Computed values

Within r²SCAN+rVV10, C6H8N2O6 [#2] is found to have a B/G of 2.47, a longitudinal speed of sound of 4.29 km s⁻¹, a transverse sound velocity of 2.20 km s⁻¹, a Debye sound velocity v_D of 2.46 km s⁻¹, a characteristic Debye temperature Θ of 353 K and a minimum lattice thermal conductivity of 1.1 W/(m K).
LaBi3Ti3O12 [Pc] was studied in DFT-r2SCAN, where its B/G equals 1.51, its longitudinal speed of sound equals 4.79 km s⁻¹, its transverse sound velocity equals 2.84 km s⁻¹, its Debye sound velocity v_D equals 3.14 km s⁻¹, its characteristic Debye temperature Θ equals 400 K and its minimum lattice thermal conductivity equals 1.1 W/(m K).
PdRh3Zn4 [#139] was studied in DFT-r2SCAN (remark: metallic, and in good metals electrons carry most of the heat), where its B/G equals 2.40, its longitudinal speed of sound equals 5.28 km s⁻¹, its transverse sound velocity equals 2.73 km s⁻¹, its Debye sound velocity v_D equals 3.06 km s⁻¹, its characteristic Debye temperature Θ equals 383 K and its minimum lattice thermal conductivity equals 1.1 W/(m K).
Within r²SCAN+rVV10, FeTaTe3 [P21/m] is found to have a B/G of 1.36, a longitudinal speed of sound of 2.75 km s⁻¹, a transverse sound velocity of 1.68 km s⁻¹, a Debye sound velocity v_D of 1.85 km s⁻¹, a characteristic Debye temperature Θ of 184 K and a minimum lattice thermal conductivity of 0.38 W/(m K).